We ran DFT-PBEsol on a Si_C× center in CSi₁₀Sn [Pm] (relative to the pure elements, supercell of 72 atoms) and found that its formation energy is -1.64 eV.